kagome metal KV3Sb5: calculated and measured properties

Band gap: expt.: 0 eV (a metal, no gap) | calculated: r2SCAN 0.00 eV; r2SCAN+rVV10 0.00 eV